First-principles data

clean (110) surface of tungsten, reaction SiH3(NiPr2) → SiH2(NiPr2)* + H* (SiH3(NiPr2) = (diisopropylamino)silane) at a full inhibitor layer of aniline (bound by aniline → C6H6N* + ½ H2; 2.7 per nm²), less one molecule per cell,, 1.48 nm² surface unit cell
functional: r2SCAN+rVV10
remark: not checked against measurements
energy of the transition state with respect to the separated reactants: -3.69 eV
Ea from the adsorbed state: 0.17 eV
reaction energy to the adsorbed products, relative to the separated reactants: -3.81 eV

alpha-cristobalite SiO₂(101) with 4.9 surface Si-H sites/nm², Mo(CO)6 adsorbed, 1.63 nm² surface unit cell
functional: r2SCAN+rVV10
adsorption-induced dipole moment per cell, positive if its positive end points away from the surface: -0.02 e Å
ZPVE contribution to the adsorption energy: 0.01 eV
entropy change on adsorption (harmonic approximation, 250 °C, 1 bar): -163 J/(mol K)

clean TiN(100) surface, reaction Mo(MeCp)(CO)2(NO) → O* + C8H7MoNO2* (Mo(MeCp)(CO)2(NO) = dicarbonyl(methylcyclopentadienyl)(nitrosyl)molybdenum) at a full inhibitor layer of butanethiol (bound by BuSH → C4H9S* + ½ H2; 5.6 per nm²), cell footprint 1.78 nm², gas pressure set to 10 Pa
functional: transition-state theory on optB88-vdW//r2SCAN+rVV10
remark: not checked against measurements; a structure isn't fully relaxed; from a constrained structure, not a true saddle; the inhibitors move aside, over an unknown barrier; the reference layer relaxed to a lower form; the top may be a constrained point on the way into the layer; with estimated vibrations
log10 of the rate constant from the adsorbed state in s⁻¹ at 250 °C: -47.4

clean (111) surface of copper, reaction C8H20NSi* + H2 → SiMe2(nBu)(NMe2) + H* at a full inhibitor layer of butyl(dimethylamino)dimethylsilane (bound by SiMe2(nBu)(NMe2) → SiC8H20N* + ½ H2; 1.3 per nm²), cell footprint 1.48 nm², gas pressure set to 10 Pa
functional: transition-state theory on rev-vdW-DF2//r2SCAN+rVV10
remark: r2SCAN+rVV10 missed its lab check on layers' densities and losses
base-10 logarithm of the per-site net rate in s⁻¹ at 150 °C, assuming no competing reactions: -5.2
base-10 logarithm of the per-site net rate in s⁻¹ at 250 °C, assuming no competing reactions: -3.7
base-10 logarithm of the per-site net rate in s⁻¹ at 350 °C, assuming no competing reactions: -2.7
base-10 logarithm of the per-site net rate in s⁻¹ at 450 °C, assuming no competing reactions: -2.0

monoclinic HfO₂(001) after amination to coverages of 3.8 nm⁻² bridging NH₂ and 3.8 nm⁻² bridging OH, reaction O-H* + HfCl4 → O-HfCl3* + HCl at a full inhibitor layer of aniline (bound by aniline + NH2* → C6H6N* + NH3; 3.8 per nm²), less one molecule per cell,, cell footprint 1.06 nm², gas pressure set to 10 Pa
functional: transition-state theory on rev-vdW-DF2//r2SCAN+rVV10
remark: not checked against measurements; from a constrained structure, not a true saddle; the products lie above the transition state; the slab has a lower form; with estimated vibrations
Arrhenius activation energy of the reaction from the adsorbed state at 250 °C: 0.94 eV
log10 of the rate constant from the adsorbed state in s⁻¹ at 250 °C: 4.6
log10 of the reaction probability per surface collision at 250 °C: -0.1

a-Si₃N₄ with 4.3 NH₂/nm² and 4.3 NH/nm², reaction [C6H5O]* + MoCl5 → Cl* + [C6H5O]MoCl4 at a full inhibitor layer of phenol (bound by phenol → C6H5O* + H*; 1.7 per nm²), 1.16 nm² surface unit cell
functional: r2SCAN+rVV10
remark: not checked against measurements; its edge-sharing tetrahedra may be unusually reactive; one patch of a glass that a learned potential made; the slab has a lower form
reaction energy to the adsorbed products, relative to the separated reactants: -0.98 eV
ΔE, separated reactants → separated products: 0.11 eV

clean (0001) surface of cobalt, reaction HfCpCl3 → Hf(C5H5)Cl2* + Cl* (HfCpCl3 = trichloro(cyclopentadienyl)hafnium), cell footprint 0.84 nm², gas pressure set to 10 Pa
functional: transition-state theory on rev-vdW-DF2//r2SCAN+rVV10
remark: this method missed its lab check on sticking probabilities; the product can fall back, so it assumes a further step that takes 1 s
base-10 logarithm of the per-site net rate in s⁻¹ at 150 °C, assuming no competing reactions: 2.6
base-10 logarithm of the per-site net rate in s⁻¹ at 250 °C, assuming no competing reactions: 2.1
base-10 logarithm of the per-site net rate in s⁻¹ at 350 °C, assuming no competing reactions: 0.8
base-10 logarithm of the per-site net rate in s⁻¹ at 450 °C, assuming no competing reactions: -1.2

amorphous Al2O3 with 7.2 OH per nm², carrying the product of O-H* + Ru(acac)2(CO)2 → O-Ru(acac)(CO)2* + Hacac, H2 adsorbed, 2.22 nm² cell
functional: optB88-vdW//r2SCAN+rVV10
remark: not checked against measurements; one patch of a glass that a learned potential made; the slab has a lower form
E_ads of the molecule (negative = bound): -0.62 eV

bare cubic TaN(100), distorted, HfCl4 adsorbed, 1.54 nm² cell
functional: r2SCAN+rVV10
remark: the ideal slab's distortion is peculiar to this cell
adsorption-induced dipole moment per cell, positive if its positive end points away from the surface: -0.29 e Å
work function change upon adsorption: 0.26 eV
ZPVE contribution to the adsorption energy: 0.05 eV

H-terminated Si(110) (one H per top-layer Si atom), reaction Si-H* + GeCl4 → Si-GeCl3* + HCl, cell footprint 1.25 nm², gas pressure set to 10 Pa
functional: transition-state theory on HSE06-D3(BJ)//r2SCAN+rVV10
remark: r2SCAN+rVV10 missed its lab check on sticking probabilities; with estimated vibrations
log10 of the rate constant from the adsorbed state in s⁻¹ at 250 °C: -10.3

model of the native oxide film on cobalt, wurtzite CoO(0001) with bridging OH at a surface density of 5.7 nm⁻², reaction O-H* + Hf(NMe2)4 → O-Hf(NMe2)3* + HNMe2 (Hf(NMe2)4 = tetrakis(dimethylamido)hafnium) at a full inhibitor layer of butylphosphonic acid (bound by BuPO3H2 → PC4H10O3* + H*; 2.8 per nm²), cell footprint 1.40 nm², gas pressure set to 10 Pa
functional: transition-state theory on rev-vdW-DF2//r2SCAN+rVV10
remark: not checked against measurements; a surface atom is drawn up, over an unknown barrier; an unconfirmed saddle; other bonds change too; the true top may be higher; this method nearly closes the oxide's gap; with estimated vibrations
log10 of the rate constant from the adsorbed state in s⁻¹ at 250 °C: 10.9

H/Si₀.₅Ge₀.₅(100)-(2×1) (two H per dimer, one on each atom), Si3H8 adsorbed, cell footprint 1.22 nm², gas pressure set to 10 Pa
functional: transition-state theory on rev-vdW-DF2//r2SCAN+rVV10
remark: not checked against measurements; one random arrangement of the alloy
lg θeq for molecular adsorption at 250 °C, with no reactions considered: -9.3

clean NiAl(110) surface, reaction HfCp(NMe2)3 → C11H22HfN3* + H* (by C-H scission; HfCp(NMe2)3 = (cyclopentadienyl)tris(dimethylamido)hafnium), 0.92 nm² surface unit cell
functional: r2SCAN+rVV10
remark: this method missed its lab check on barriers; crowded by its periodic images
Ea from the adsorbed state: 1.24 eV

bare Ru(0001), reaction Rh(acac)3 → C15H20O6Rh* + H* (by C-H scission; Rh(acac)3 = tris(acetylacetonato)rhodium), 1.57 nm² cell, gas at 10 Pa
functional: transition-state theory on optB88-vdW//r2SCAN+rVV10
remark: r2SCAN+rVV10 missed its lab check on sticking probabilities; assumes that the H is carried off; crowded by its periodic images; the adsorbed molecule has a nearly broken bond; with estimated vibrations
base-10 logarithm of the per-site net rate in s⁻¹ at 150 °C, assuming no competing reactions: 2.9
base-10 logarithm of the per-site net rate in s⁻¹ at 250 °C, assuming no competing reactions: 4.0
base-10 logarithm of the per-site net rate in s⁻¹ at 350 °C, assuming no competing reactions: 4.0
base-10 logarithm of the per-site net rate in s⁻¹ at 450 °C, assuming no competing reactions: 4.0

p(2×2) asymmetric-dimer structure of clean Ge(100), reaction PH2(tBu) → PH(tBu)* + H* (PH2(tBu) = (tert-butyl)phosphine), 1.28 nm² surface unit cell
functional: optB88-vdW//r2SCAN+rVV10
remark: not checked against measurements
reaction energy to the adsorbed products, relative to the separated reactants: -1.45 eV

Mo(110)-(2×1)-O (0.5 ML, threefold hollow sites), reaction Hf(NMe2)4 → HfC6H18N3* + C2H6N* (Hf(NMe2)4 = tetrakis(dimethylamido)hafnium) at a full inhibitor layer of butanethiol (bound by BuSH → C4H9S* + ½ H2; 5.0 per nm²), less one molecule per cell,, cell footprint 1.82 nm², gas pressure set to 10 Pa
functional: transition-state theory on optB88-vdW//r2SCAN+rVV10
remark: not checked against measurements; from a constrained structure, not a true saddle; the inhibitors move aside, over an unknown barrier; the reference layer relaxed to a lower form; with estimated vibrations
log10 of the rate constant from the adsorbed state in s⁻¹ at 250 °C: -21.6

m-ZrO₂(1̄11) hydroxylated with 4.5 bridging OH nm⁻², reaction O-H* + HfCl4 → O-HfCl3* + HCl at a full inhibitor layer of acetic acid (bound by AcOH + OH* → C2H3O2* + H2O; 4.5 per nm²), less one molecule per cell,, 1.33 nm² surface unit cell
functional: r2SCAN+rVV10
qB(reacting H, TS) from Bader charge analysis: 0.38 e
qB(reacting Hf, TS) from Bader charge analysis: 2.54 e
qB(reacting Cl, TS) from Bader charge analysis: -0.36 e

model ruthenium native oxide, disordered RuO₂ on Ru(0001), OH density 3.8 per nm², reaction [C5H7O2]* + MoCl5 → Cl* + [C5H7O2]MoCl4* at a full inhibitor layer of acetylacetone (enol) (bound by Hacac + OH* → C5H7O2* + H2O; 2.5 per nm²), 1.57 nm² surface unit cell
functional: optB88-vdW//r2SCAN+rVV10
remark: not checked against measurements; its electronic state is in doubt; one patch of a glass that a learned potential made
reaction energy to the adsorbed products, relative to the separated reactants: 0.23 eV